Calculated properties

compound, case, functional, remark, lowest-formation-energy charge state at the VBM of monoclinic ZrO2 [e], stable charge state at E_F = E_CBM of monoclinic ZrO2 [e]
interstitial hydrogen close to the interface of m-ZrO2(001) with amorphous SiO2, "0.9 Å into the amorphous SiO2 from interface 1, bonded to 1 O at charge +1, bonded to 1 Si at charge -1", HSE06, one site in one model; shallow levels aren't counted; includes a wider rearrangement of the stack; its depth differs with its charge, 1, -1